Simulation summary

Compound	Symmetry	Functional	Result
Sn3As4	R-3, rhombohedral	r²SCAN	bulk modulus 74 GPa
Sr2Rh	I4/m, tetragonal	r²SCAN	computed band gap 0.00 eV